Compound, Symmetry, Functional, Volume [Å³/atom]
ScZr2Ru2Cu, "P-3m1, #164", PBE, 17.3